Within MACE-MPA-0 (machine-learned potential), a neutral indium-on-arsenic antisite in zinc-blende AsIn (32-atom supercell, In-rich conditions) is found to have a formation enthalpy of 0.95 eV. Within rev-vdW-DF2, a neutral selenium-on-germanium antisite in rhombohedral GeSe (32-atom supercell, Se-rich conditions) (remark: doubtful: it includes the strain energy of another functional's geometry) is found to have a formation enthalpy of 0.92 eV. A neutral silicon-site vacancy in CSiZr2 in Pmc21 (relative to the pure elements, supercell of 32 atoms) was studied in PBEsol, where its formation enthalpy equals 1.57 eV. Within r2SCAN, neutral interstitial hydrogen in FeSi-type CoSi (32-atom supercell, Si-rich conditions) (remark: doubtful: it includes the strain energy of another functional's geometry) is found to have a formation enthalpy of 1.05 eV. A neutral native nitrogen interstitial in 2H-AlN (36-atom supercell, N-rich conditions) was studied in SevenNet-0+D3(BJ) (machine-learned potential), where its formation enthalpy equals 3.49 eV. A neutral S-on-Se antisite (site 1 of 4) in WSSe in Cm (24-atom cell, from the pure elements) was studied in LDA (remark: doubtful: it includes the strain energy of another functional's geometry), where its formation enthalpy equals -0.58 eV. Within SCAN, neutral interstitial oxygen in ordered AlAs0.5Sb0.5 in R3m (relative to the pure elements, supercell of 28 atoms) (remark: doubtful: it includes the strain energy of another functional's geometry) is found to have a formation enthalpy of -1.95 eV. Within PBE, neutral interstitial fluorine in ordered Sn0.1Si0.4Ge0.5 in I-4m2 (relative to the pure elements, supercell of 30 atoms) is found to have a formation enthalpy of -1.79 eV. A neutral cobalt-on-titanium antisite in CoCuO4Ti in Imma (relative to the pure elements, supercell of 28 atoms) was studied in PBEsol, where its formation enthalpy equals 5.30 eV. A neutral tellurium-site vacancy (3-fold site) in a sheet of Sb2Te3 (Sb-rich, in-plane ε_xx = ε_yy = -2%, 45 atoms per cell) was studied in PBE, where its formation enthalpy equals 1.02 eV. A neutral tellurium-on-tin antisite in a sheet of Sb2SnTe4 (relative to the pure elements, supercell of 28 atoms) was studied in optB88-vdW (remark: doubtful: it includes the strain energy of another functional's geometry), where its formation enthalpy equals 1.58 eV. A neutral sulfur-on-selenium antisite (next to 3 Be and 1 Cd) in BeCd3S2Se2 in P3m1 (relative to the pure elements, supercell of 32 atoms) was studied in PBEsol, where its formation enthalpy equals 0.00 eV. Within PBEsol, a neutral carbon-site vacancy (site 3 of 3) in C5Ti8 in R-3m (26-atom supercell, C-rich conditions) is found to have a formation enthalpy of 2.05 eV. Within PBEsol, a neutral Ga vacancy (site 2 of 3) in Ga5Al2Sb7 in Imm2 (28-atom cell, from the pure elements) (remark: doubtful) is found to have a formation enthalpy of 2.06 eV. A neutral magnesium-site vacancy in B4MgSc in Pmmm (relative to the pure elements, supercell of 24 atoms) was studied in PBEsol, where its formation enthalpy equals 2.96 eV. Within PBEsol+D3(BJ), a neutral indium-on-aluminum antisite (site 1 of 2) in ordered In0.2Ga0.4Al0.4Sb in Cm (relative to the pure elements, supercell of 30 atoms) (remark: doubtful: it includes the strain energy of another functional's geometry) is found to have a formation enthalpy of -0.12 eV. Within LDA, a neutral titanium-site vacancy in NTi in I4/mmm (in-plane strain: +3% biaxial, plane: (001), cell size: 32 atoms, μ_Ti at the Ti-rich limit) (remark: doubtful: it includes the strain energy of another functional's geometry) is found to have a formation enthalpy of 4.72 eV. A neutral native aluminum interstitial in MgCu2-type Al2Sr in Fd-3m (24-atom supercell, Al-rich conditions) was studied in LAK (remark: doubtful: it includes the strain energy of another functional's geometry), where its formation enthalpy equals 1.80 eV. A neutral native silicon interstitial in ordered Hf0.25Zr0.75SiS in I4mm (relative to the pure elements, supercell of 24 atoms) was studied in PET-MAD-S 1.6 (machine-learned potential), where its formation enthalpy equals 4.39 eV. A neutral magnesium-site vacancy in normal spinel Mg2O4Sn (relative to the pure elements, supercell of 28 atoms) was studied in PBEsol, where its formation enthalpy equals 9.38 eV. Within r2SCAN, a neutral tin-site vacancy in PdSnZr in F-43m (relative to the pure elements, supercell of 24 atoms) is found to have a formation enthalpy of 4.41 eV. A neutral strontium-on-calcium antisite (14-fold site) in Ca2OSb2Sr2 in Imm2 (relative to the pure elements, supercell of 35 atoms) was studied in PBE (remark: doubtful: it includes the strain energy of another functional's geometry), where its formation enthalpy equals 0.33 eV. A neutral F interstitial in In2AlP3 in P3m1 (24-atom cell, from the pure elements) was studied in SevenNet-l3i5 (machine-learned potential), where its formation enthalpy equals -2.81 eV. A neutral germanium-site vacancy in GeO6Si2 in C2 (relative to the pure elements, supercell of 36 atoms) was studied in LDA (remark: doubtful: it includes the strain energy of another functional's geometry), where its formation enthalpy equals 13.06 eV.